Calculated properties

[r²SCAN + Landauer transport] fcc Cu Σ27 (115)[1-10] STGB with P, substitutional solute on the Cu site, 1.0 atoms nm⁻² (remark: this method missed its lab check on pure metals' clean boundaries; may depend on the cell's size; may not be converged; the boundary changed form in its last relaxation): RA_doped − RA_clean = 0.091 fΩ m², areal resistance = 0.212 fΩ m², R̄ = 19.3 %, Landauer conductance per unit area = 0.9108 ×10¹⁵ S/m²
[r²SCAN+rVV10] antipolar o-Hf0.5Zr0.5O2 (Pbca) doped with 6.25 cat.% Sc and with Cl on 3.12% of the anion sites, zero stress, one Hf15Zr15Sc2O62Cl2 special quasirandom structure (SQS) (remark: not checked against measurements): ΔE relative to the polar Pca2_1 phase = -17.7 meV per formula unit
[r²SCAN+rVV10] bilayer of GaSe-type GaInS2 (S-In-Ga-S from the bottom) on SnSe2 in AbC CaaC stacking, site order bottom to top, uppercase = anion, coherently strained layers (remark: not checked against measurements): energy relative to AbC AbbA stacking = 72.01 meV per unit cell, interlayer distance between facing atomic planes = 3.800 Å, potential step ΔV (upper minus lower vacuum) = 340.1 mV
[GGA-PBEsol] rock salt AlN with Ga on 16.7% of the cation sites and Gd on 16.7% of the cation sites, stress-free, one quasi-random Al32Ga8Gd8N48 cell (remark: not checked against measurements): a lattice parameter = 4.282 Å
[r²SCAN+rVV10] antipolar Pbca Hf0.5Zr0.5O2 (100) slab in vacuum (6 cation layers), indices defined for lattice constants 10.0, 5.2, 5.1 Å, hafnium and zirconium occupying alternate planes, double-sided adsorption with 2 HCl per side in a 27 Å² cell (remark: not checked against measurements; sensitive to the arrangement of H; the k-mesh can miss a band edge): mean ionization potential (IP) of the top and bottom surfaces = 8.05 eV, electron affinity averaged over both surfaces = 4.29 eV, theoretical bandgap (counting any surface states) = 3.77 eV
[HSE06 on r²SCAN+rVV10 geometries] freestanding HfO2 membrane with (-111) faces and 3 cation layers, derived from the monoclinic P21/c polymorph, after adsorption of 4 H2O per 44 Å² on each of the two surfaces (remark: not checked against measurements; some molecules are loosely bound and turn easily; sensitive to the arrangement of H): absolute electrostatic potential energy difference between the vacuum regions on either side of the slab = 0.00 eV
[HSE] H_i defect in amorphous In-Sn-Zn oxide, cation ratio In:Sn:Zn = 3:1:2, 145-atom supercell, sample 3 (remark: a learned potential made the glass; not checked against measurements; the RPA puts such levels lower in energy): charge transition level ε(+1/-1) below the CBM using the lowest-energy site of each charge state (-1 state restricted to the hydride) = -1.27 eV, +1/-1 transition level depth below the conduction band edge, from the global-minimum site of each charge state = -0.78 eV
[r²SCAN] WSi2 (space group I4/mmm), S trapped at a vacancy of Si, S next to 5 W and 9 Si: shortest S-W interatomic distance = 2.55 Å, shortest S-Si interatomic distance = 2.62 Å, off-center displacement of S from the vacancy at the nearest ideal Si site = 0.05 Å
[r²SCAN] m-phase Hf0.5Zr0.5O2 (P21/c) containing germanium at 3.12% and cerium at 3.12% of all cations, zero stress, one Hf15Zr15GeCeO64 special quasirandom structure (SQS) (remark: not checked against measurements): shortest lattice parameter of the pseudocubic cell = 5.141 Å, intermediate pseudocubic lattice constant = 5.180 Å, long-axis lattice parameter of the pseudocubic cell = 5.350 Å
[r²SCAN+rVV10] zinc blende AlN with Be on 12.5% of the cation sites and Zr on 12.5% of the cation sites, stress-free, one quasi-random Al36Be6Zr6N48 cell (remark: the same calculation in HSE06 missed its lab check): theoretical bandgap (counting any defect levels) = 2.85 eV
[HSE06 on r²SCAN geometries] amorphous mixed oxide of indium, gallium and zinc in the atomic proportions 1:4:1, O atom (bonded to 1 In and 2 Ga; 2.80 Å from the defect) at an O vacancy holding two H (charge 0; as two H on metals; the missing O was bonded to 1 In, 1 Ga and 1 Zn; nearest metals Ga at 1.7 Å, Zn at 2.1 Å, In at 2.3 Å, Ga at 3.3 Å and Ga at 3.7 Å) (remark: such values missed their lab check; a learned potential made the glass): ¹⁷O quadrupolar coupling constant C_Q = 5.01 MHz
[LC-ωPBE-D3(BJ)/SMD//B3LYP-D4] aqueous-phase Si–N bond cleavage by H2O in the silicon nitride model cluster SiF3-NHSi(NH2)3, associative mechanism, in pure water, 3 extra water molecules treated explicitly (remark: this method missed its lab check): ΔG of the product complex vs. separated reactants (25 °C) = -52.9 kJ mol⁻¹
[HSE] ordered Ga0.75Al0.25P (space group No. 215), antimony atom occupying a gallium lattice site, atomically ordered alloy: photoluminescence linewidth at room temperature for recombination of a conduction-band electron with the defect in charge state +2 = 0.29 eV
[TASK on r²SCAN+rVV10 geometries] shorted capacitor of polar (Pca21) Hf0.5Zr0.5O2 (001) on Ti-ended TiN(111) and under Ir(111), 8 cation planes thick, ordered alloy, rock-salt TiN and fcc Ir strained to fit the film, abrupt single-domain model, polarization counted from cubic fluorite, polarized toward the top interface (remark: the same calculation in HSE06 missed its lab check; the top electrode is strained by up to 6.9%): φBn at the interface where P points from the electrode into the film = 1.44 eV, n-type SBH (polarization into the interface) = 3.41 eV, p-type Schottky barrier with polarisation pointing away from the interface = 3.95 eV, p-type Schottky barrier with polarisation pointing towards the interface = 1.98 eV
[r²SCAN] 2H-MoS2 (space group P63/mmc), Ti on Mo's site, 2H polytype, at the measured lattice, charge 0 (remark: such values missed their lab check, which had only other elements): initial-state EB(defective) − EB(pristine) for S 2p, averaged over 6 atoms 2.4 Å from the defect center = -0.57 eV, initial-state EB(defective) − EB(pristine) for Mo 3d, averaged over 6 atoms 3.2 Å from the defect center = -0.22 eV, initial-state EB(defective) − EB(pristine) for S 2p, averaged over 3 atoms 4.0 Å from the defect center = -0.15 eV
[r²SCAN+rVV10] Zr(NMe2)4 adsorbed on hydroxylated bixbyite In2O3(111), with 3.4 bridging OH per nm², 0.56 intact molecules per nm² (remark: at best metastable, as a reacted form is lower in r2SCAN+rVV10; a bond of the surface opens): net QTAIM charge of the adsorbate = 0.18 e, vacuum energy level shift on adsorption = 0.17 eV
[r²SCAN+rVV10] α-AlF3(01-12) plus one AlF3 unit, reaction Al* + DME(g) → Al(DME)* (DME = 1,2-dimethoxyethane) at the added Al atom (originally bonded to 5 F), 1.92 nm² supercell (remark: not checked against measurements; a state may be metastable): reaction energy of the ligand uptake step = -2.09 eV
[PBE0-D3(BJ)//ωB97X-D3(BJ)] gas-phase ion-pair formation e⁻ + PtF(acac) → PtF⁻ + acac⁺ (rearranged) + e⁻, acac: acetylacetonato (remark: not checked against measurements): Eth (thermochemical, 0 K) = 9.97 eV
[harmonic transition-state theory on r²SCAN+rVV10//rev-vdW-DF2] CHC* → CH* + C* on N/Ir(111) (N precoverage = 5.8 nm⁻²), supercell area of 1.03 nm² (remark: the same calculation in rev-vdW-DF2 missed its lab check on clean surfaces' barriers; the layer rearranges into a higher form than its reference, and a lower one may exist): log10(k1/s⁻¹), forward step, T = 200 °C = -1.9, log10(k1/s⁻¹), forward step, T = 300 °C = 0.7, log10(k1/s⁻¹), forward step, T = 400 °C = 2.5
[r²SCAN] In-Ga-O in the amorphous phase (In:Ga at. ratio 1:5), In atom (bonded to 5 O; 3.10 Å from the defect) at interstitial H (charge -1; as H on metal; nearest metals Ga at 1.6 Å, In at 2.3 Å, Ga at 3.0 Å, In at 3.1 Å and Ga at 3.2 Å) (remark: such values missed their lab check, which had only other elements; a learned potential made the glass; usually not the lowest form at this charge): ¹¹⁵In quadrupole coupling C_Q (eQV_zz/h) = -170 MHz, quadrupole asymmetry parameter η = 0.60
[rev-vdW-DF2] a 6-atom Zn cluster on monolayer h-BN, unreacted with the surface (remark: the same calculation in r2SCAN+rVV10 missed its lab check; a larger cell may hold a lower, longer shape): energy difference between heaped or upright and flat-lying structures (former minus latter) = -0.16 eV
[optB88-vdW//rev-vdW-DF2] cleavage of one H atom from adsorbed CH2CCHCCH to form CH2CCHCC* and H* on the Sc/Si termination of ScSi(010) (axes chosen so that c < a < b) (remark: the same calculation in rev-vdW-DF2 missed its lab check): activation energy from the adsorbed reactant = 1.48 eV, apparent activation barrier, referenced to the gas-phase reactant = -2.14 eV
[HSE] an O vacancy near the interface of SiO2 on Si0.75Ge0.25(001) strained to Si, 2.0 Å into the amorphous SiO2 from interface 1, total charge +1, reaction: among the atoms of Si-H-Si, a step that breaks Si-H and forms Si-Si and O-H (remark: one path at one site in one model; a more direct path may be much lower; not checked against measurements): Ea,fwd = 2.71 eV
[rev-vdW-DF2] the reaction CH3OH* → CH3O* + H* on Hf/N-terminated HfN(100) (remark: not checked against measurements): reaction energy with each species adsorbed separately = -1.38 eV
[BEEF-vdW on rev-vdW-DF2 geometries] bare TiN(100), ordered monolayer of the phosphonic acid C12H24F3O3P (R-PO(OH)2 → RPO3H* + ½ H2, R = 12,12,12-trifluorododecyl) (remark: not checked against measurements; a small difference, which magnifies errors): reaction energy per additional molecule as coverage goes from 3.20 to 3.74 nm⁻² (negative if favourable) = -2.5 eV, reaction energy per additional molecule as coverage goes from 3.74 to 4.48 nm⁻² (negative if favourable) = -3.7 eV
[HSE] wurtzite zinc oxide (space group No. 186), copper atom occupying a zinc lattice site paired with a silicon atom occupying a zinc lattice site, charge +2, spin 1/2, about C1 symmetry, nucleus: O with 1 Cu at 1.88 Å and 3 Zn at 1.98 to 2.00 Å, 1.88 Å from the atom with the most spin: smallest-magnitude principal value of the ¹⁷O hyperfine tensor = -1.36 MHz, ¹⁷O HFC principal value Aii (second largest in magnitude) = -1.97 MHz, ¹⁷O principal hyperfine coupling constant (largest in magnitude) = -35.1 MHz, core-polarization contribution to the ¹⁷O isotropic hyperfine coupling constant = 8.69 MHz
[PBEsol ΔSCF on r²SCAN+rVV10 geometries] (101) surface of α-cristobalite SiO2 with a single-silanol density of 4.9 nm⁻², O atom (in C5H14OSbSeSi; bonded to C and Sb; accepting an H bond from O) of the adsorbed product of the step O-Sb(OEt)2* + Se(SiMe3)2 → O-Sb(OEt)(Se(SiMe3))* + SiMe3(OEt) (earlier: Sb(OEt)3 binds at O-H and loses OEt as EtOH), 0.61 nm⁻² coverage (remark: its lab check passed, but had no case like this; the product may have lower forms; less sure, as electrons probably drifted into a level that the hole pulls down): binding energy Eb of the oxygen 1s level with respect to the vacuum level of the surface without adsorbates (calibrated to one measured line) = 537.29 eV, O 1s CLS relative to the substrate component = -0.65 eV
[PBE0-D3(BJ)/SMD//B3LYP-D4] H3O⁺-assisted hydrolysis of Si(OH)2F–OSi(OH)3 (a cluster mimicking SiO2) at the Si–O bond in water, associative pathway, 4 additional explicit waters, etchant concentration 1 mol/L (remark: this method missed its lab check; in ωB97M-V/SMD it lies below a neighboring minimum, so is no barrier from that side; probably too high, as the hydronium must stay beside the bond): ΔG‡(TS2, H transfer) measured from the separated reactants at 25 °C = 47.9 kJ mol⁻¹
[HSE06 ΔSCF on r²SCAN geometries] amorphous mixed oxide of indium, gallium and zinc in the atomic proportions 3:2:1, O atom (neighbours In at 2.10 Å (which has 5 O), In at 2.11 Å (6 O), In at 2.11 Å (5 O); 3.02 Å from the defect) at an O vacancy holding one H (charge -1; as H on metal; the missing O was bonded to 2 In and 1 Ga; nearest metals In at 1.9 Å, In at 2.1 Å, Ga at 2.4 Å, Ga at 3.3 Å and Ga at 3.4 Å) (remark: not checked against measurements; a learned potential made the glass; it may ionize in a larger cell; metals trap two of the electrons, and in HSE06 such forms are almost never as stable as charge +1; without the cell's charged background, about 0.2 eV higher per unit of positive charge): XPS chemical shift ΔEb of the O 1s level relative to its mean in the defect-free film = -1.07 eV
[rev-vdW-DF2//r²SCAN+rVV10] β-Si3N4(0001) with a mixed termination of 6.0 NH2 nm⁻² and 6.0 NH nm⁻², etch step (*N)2(*NH)Si(OH) + HCl(g) → (*N)2SiCl(OH)···*NH2 (HCl adding across the Si-N back bond (to *NH)), cell area 1.50 nm² (remark: not checked against measurements; a proton is already shared or passed in the adsorbed state): adsorption energy of the pre-reaction complex (negative if exothermic) = -0.91 eV
[HSE] 2H-aluminum nitride, sodium atom occupying an aluminum lattice site, spin magnetic moments of 1 and 0 μB in charge states -1 and -2, respectively: (-/2-) charge transition level above the VBM = 1.83 eV, (-/2-) charge transition level below the CBM = 3.76 eV
[ωB97M-V//ωB97X-D3(BJ)] gas-phase dissociative ionization e⁻ + PdF(acac) → Pd(acac)⁺ + F + 2 e⁻, acac: acetylacetonato (remark: not checked against measurements): Eth (thermochemical, 0 K) = 11.08 eV